Task: estimate the r²SCAN result for an O atom (bonded to 3 In and 1 Ga; 2.92 Å from the defect) at interstitial H (charge -1; as a hydroxyl; nearest metals Zn at 2.4 Å, Zn at 2.5 Å, Zn at 2.6 Å, In at 2.6 Å and Ga at 2.8 Å) in amorphous form of InGaZnO4 (remark: such values missed their lab check; a learned potential made the glass; it may ionize in a larger cell; metals trap two of the electrons, and in HSE06 such forms are almost never as stable as charge +1).
Answer: quadrupole coupling C_Q of ¹⁷O 1.86 MHz and field-gradient asymmetry η 0.32